Relaxed structures from a DFT study of Zn2SnO4 (P4122) with Si on 12.5% of the Sn sites (1.5×10²¹ cm⁻³); periodic array of neutral dopants, at the undoped r2SCAN lattice

They can include metastable forms, forms that only their symmetry keeps from distorting, and reference structures, such as a clean host or a free molecule. Many lattices were held, and may come from another functional.

A doped cell (32 O, 1 Si, 7 Sn and 16 Zn atoms), relaxed in r2SCAN on the undoped crystal's lattice:
56
Lattice="6.133 6.133 0 -6.133 6.133 0 0 6.133 8.6148" pbc="T T T"
Zn 0.059 1.371 0.033
O 4.584 6.201 0.05
O -4.362 6.37 0.004
Si -3.068 7.599 0
Sn 3.065 7.579 0
O -1.743 8.956 0.03
O -1.579 2.962 0.092
Zn 1.587 10.791 1.043
Zn 1.561 4.542 1.058
O -2.992 7.71 1.841
Zn -1.465 6.143 2.087
O -0.098 7.687 2.07
O 3.195 7.713 2.074
O 6.061 7.695 2.101
Sn -1.478 9.185 2.081
O -0.072 10.68 2.148
Sn -1.437 3.067 2.167
O -2.932 4.559 2.246
O -0.083 4.593 2.175
O -2.933 10.701 2.225
Zn -1.381 12.262 2.163
Zn -4.548 7.673 3.165
Zn 1.52 7.693 3.214
O -1.584 6.092 4.233
O -1.587 9.316 4.176
O 4.552 9.333 4.247
Zn -0.002 4.803 4.308
Sn -3.069 10.828 4.296
Zn -0.003 10.834 4.309
Sn 3.063 10.828 4.319
O -1.558 12.194 4.28
O 1.552 12.193 4.335
O 1.579 6.093 4.383
O -4.557 9.334 4.368
O 1.582 9.314 4.441
Zn -1.524 7.694 5.401
Zn -1.589 13.806 5.45
O -6.055 10.726 6.441
O -3.206 10.693 6.37
O 2.928 10.701 6.39
Sn 1.432 15.333 6.449
Zn 1.46 6.144 6.53
O 0.093 7.688 6.546
Sn 1.473 9.186 6.535
O 0.066 10.681 6.467
Zn 1.375 12.263 6.453
O 0.067 13.829 6.514
O 2.934 13.847 6.541
O -3.147 13.844 6.776
Zn 4.566 10.676 7.559
Zn -1.594 10.792 7.574
O 1.572 15.226 8.524
O 1.737 8.956 8.586
O 1.546 12.333 8.566
O -1.773 12.505 8.612
Zn -0.062 13.638 8.585
